First-principles data

compound	case	functional	shortest C-Rh distance [Å]	Bader charge of the C solute [e]	Voronoi volume of the C solute [Å³]
C_i at the fcc Rh asymmetric Σ75 (3 -4 0)/(2 -11 10) GB (52.2° misorientation)	MLIP stability rank 2/141 (rank 1 most stable), solute coverage 0.92 atoms/nm²	r2SCAN	1.93	-0.52	9.8